Simulation summary

## SnZn2F6 (P-62m)
DFT (PBEsol) results
remark: doubtful
hole mass (harmonic mean over directions): 2.272 m_e

## InSc2Al4N7 (R3m), (0001) biaxial strain, ε = -1%
DFT (PBEsol) results
hole mass (harmonic mean over directions): 0.721 m_e
energy relative to the unstrained cell: 2.875 meV/atom
mean in-plane stress, positive in tension: -3.663 GPa

## Cs2Hg2Br2I3Cl (Pm), under uniaxial strain of -0.8% in the [001] direction
r2SCAN meta-GGA results
remark: doubtful
hole mass (harmonic mean over directions): 1.924 m_e

## Na2AlBSe4 (I-4)
r2SCAN meta-GGA results
hole mass (harmonic mean over directions): 0.533 m_e

## lithium niobate-type ZnGeO3, at 3 GPa
DFT (PBEsol) results
hole mass (harmonic mean over directions): 2.452 m_e

## ordered Al0.5Ga0.5N (P3m1), under uniaxial strain of +1.2% in the [11-20] direction
r2SCAN meta-GGA results
hole mass (harmonic mean over directions): 0.658 m_e
energy relative to the unstrained cell: 1.459 meV/atom
uniaxial stress, positive in tension: 3.679 GPa

## RbMg3CdP3 (Pmm2)
r2SCAN meta-GGA results
remark: doubtful
hole mass (harmonic mean over directions): 0.909 m_e

## Ag2HgSiSe4 (Pmn21)
r2SCAN meta-GGA results
hole mass (harmonic mean over directions): 0.707 m_e

## Ba2SrLu4O9 (R32), at 20 GPa
r2SCAN meta-GGA results
hole mass (harmonic mean over directions): 1.108 m_e

## Ga2Al4Sb5As (Cm)
r2SCAN+D3(BJ) results
hole mass (harmonic mean over directions): 0.166 m_e

## Cs2CuBrCl6 (I4/mmm), under +1.5% shear between [001] and [100]
r2SCAN meta-GGA results
remark: doubtful
hole mass (harmonic mean over directions): 0.688 m_e

## RbKCdTe (F-43m)
DFT (PBEsol) results
hole mass (harmonic mean over directions): 0.409 m_e
shear modulus (Hill average): 9.08 GPa
Young's modulus (Hill average): 22.85 GPa
elastic constant C11: 23.26 GPa
elastic constant C12: 11.98 GPa

## ZrMo2O8 (P-3m1), -1% uniaxial strain along [1-100]
vdW-DF-C09 results
remark: doubtful
hole mass (harmonic mean over directions): 4.367 m_e

## K6GaBAs4 (C2)
r2SCAN+D3(BJ) results
hole mass (harmonic mean over directions): 1.365 m_e

## C20H16Br2 (P-1)
rVV10 results
remark: doubtful
hole mass (harmonic mean over directions): 3.878 m_e

## CdGeO3 (R-3c)
r2SCAN+D3(BJ) results
hole mass (harmonic mean over directions): 1.933 m_e

## Bi3InSe6 (R-3m), R-3m site ordering, fraction of unlike pairs = 17%
optPBE-vdW results
hole mass (harmonic mean over directions): 0.458 m_e

## TlHBr2 (I4/mcm), under +4.5% shear between [110] and [001]
DFT-LDA results
hole mass (harmonic mean over directions): 0.637 m_e

## H4MnAs3NS6 (R3), (0001) in-plane biaxial strain of +2.25%, no out-of-plane cell relaxation
r2SCAN+rVV10 results
hole mass (harmonic mean over directions): 2.068 m_e
largest spin moment on one atom: 4.446 μB
energy relative to the unstrained cell: 4.414 meV/atom
mean in-plane stress, positive in tension: 1.659 GPa

## CdGeCl6 (R-3)
optB88-vdW results
hole mass (harmonic mean over directions): 1.687 m_e
shear modulus (Hill average): 16.23 GPa
Young's modulus (Hill average): 42.41 GPa
elastic constant C11: 56.23 GPa
elastic constant C12: 24.34 GPa

## SiBr4 (I-43m), at 0.5 GPa
rev-vdW-DF2 results
hole mass (harmonic mean over directions): 1.357 m_e

## half-Heusler TiPtGe (F-43m), -0.75% uniaxial strain along [110]
rSCAN results
hole mass (harmonic mean over directions): 0.649 m_e
energy relative to the unstrained cell: 0.629 meV/atom
uniaxial stress, positive in tension: -1.366 GPa

## KHCl2 (P21/m)
BEEF-vdW results
hole mass (harmonic mean over directions): 2.528 m_e

## C16H6S6 (C2/c)
r2SCAN+D3(BJ)-ATM results
hole mass (harmonic mean over directions): 1.335 m_e

## Ca2TeF2 (P-3m1), (11-20) in-plane biaxial strain of -1.5%, no out-of-plane cell relaxation
r2SCAN+SOC results
remark: doubtful
hole mass (harmonic mean over directions): 0.580 m_e

## CaBiTe2Br (C2/m)
r2SCAN meta-GGA results
hole mass (harmonic mean over directions): 1.761 m_e

## C8H18N2O4 (C2/m)
r2SCAN+D3(BJ) results
remark: doubtful
hole mass (harmonic mean over directions): 3.757 m_e

## Li2FeAlO4 (Pmn21)
DFT (PBEsol) results
remark: doubtful
hole mass (harmonic mean over directions): 3.353 m_e

## MgCl2, free-standing 2D crystal, both in-plane lattice constants changed by +1%
r2SCAN meta-GGA results
remark: doubtful
hole mass (harmonic mean over directions): 1.036 m_e

## KRbCd2Sb2Cl12 (C2), keeping the KRbCd2Ir2Cl12 lattice
DFT (PBEsol) results
remark: doubtful
hole mass (harmonic mean over directions): 3.684 m_e

## KTlZn2As2 (P-3m1), on the lattice of KTlZn2P2
r2SCAN meta-GGA results
hole mass (harmonic mean over directions): 0.170 m_e

## RbAuCl4 (C2/c)
DFT-LDA results
remark: doubtful
hole mass (harmonic mean over directions): 3.052 m_e